Calculated properties

compound	space group	method	remark	formation energy from the elements [eV atom⁻¹]
triclinic AlInCu2Te2Se2	P1	r2SCAN+D4	-	-0.5
tetragonal CuBO2	I-42d	PBEsol	-	-1.5
orthorhombic LiLaSrSSe2	Cmcm	MS0	doubtful: it includes the strain energy of another functional's geometry	-2.0
tetragonal CuCdAu2Sc2	I4/mmm	HSE06	-	-0.6
rhombohedral potassium dichloroargentate (KAgCl2)	R-3m	PBEsol+D3(BJ)	doubtful: it relaxed to a cell whose proportions differ from the given one's by over 8%	-1.2
tetragonal In5P2As3	I-4m2	PBEsol+D3(BJ)	doubtful: it includes the strain energy of another functional's geometry	-0.1
InAl3P2As2	Cm	HSE06	doubtful: it includes the strain energy of another functional's geometry	-0.6
orthorhombic Ti3VC2Si2	Pmm2	SOGGA	-	-0.3